{"formula": "a-SiO2 with a surface OH coverage of 4.1 per nm²", "case": "pentakis(dimethylamido)tantalum adsorbed on a full inhibitor layer of (dimethylamino)trimethylsilane (bound by SiMe3(NMe2) + H* → SiC3H9* + C2H7N; 2.8 per nm²), less one molecule per cell,, in-plane cell area 1.45 nm²", "xc": "transition-state theory on HSE06-D3(BJ)//r²SCAN+rVV10", "remark": "not checked against measurements; one patch of a glass that a learned potential made; the slab has a lower form; with estimated vibrations", "log10 of the molecular desorption rate constant in s⁻¹ at 150 °C": 11.5}
{"formula": "bare W(110)", "case": "NH3 adsorbed on a full inhibitor layer of (dimethylamino)trimethylsilane (bound by SiMe3(NMe2) → SiC5H14N* + ½ H2; 2.0 per nm²), 1.48 nm² cell", "xc": "transition-state theory on r²SCAN+rVV10", "remark": "this method missed its lab check on layers' densities and losses; includes a rearrangement of the surface", "log10 of the molecular desorption rate constant in s⁻¹ at 150 °C": 12.8}
{"formula": "Si(110) surface with each topmost Si atom capped by one hydrogen atom", "case": "AsH3 adsorbed, in-plane cell area 1.25 nm²", "xc": "transition-state theory on optB88-vdW//r²SCAN+rVV10", "remark": "not checked against measurements", "log10 of the molecular desorption rate constant in s⁻¹ at 150 °C": 12.7, "log10 of the molecular desorption rate constant in s⁻¹ at 250 °C": 12.9, "log10 of the molecular desorption rate constant in s⁻¹ at 350 °C": 13.1, "log10 of the molecular desorption rate constant in s⁻¹ at 450 °C": 13.1}
{"formula": "pristine Cu(111)", "case": "tricarbonyl(trimethylenemethane)ruthenium adsorbed on a full inhibitor layer of methanesulfonic acid (bound by MeSO3H → CH3SO3* + ½ H2; 5.4 per nm²), in-plane cell area 1.48 nm²", "xc": "transition-state theory on r²SCAN+rVV10", "remark": "not checked against measurements; the reference layer relaxed to a lower form; with estimated vibrations", "log10 of the molecular desorption rate constant in s⁻¹ at 150 °C": 12.9}